Computed values

Crystal	Case	Theory	Remark	-1/-2 CTL relative to the GaN VBM [eV]
an N dangling bond (backed by three Ga) with added F near the interface of Si3N4 on the polar faces of GaN	1.1 Å into the GaN from interface 2, the N face, (000-1), of GaN against Si3N4	TASK	one site in one model; a lower structure may be missing; the passivant doesn't stay bonded at the defect; the defect moves or rebonds away from this site; its depth differs with its charge; the same calculation in HSE06 missed its lab check	1.22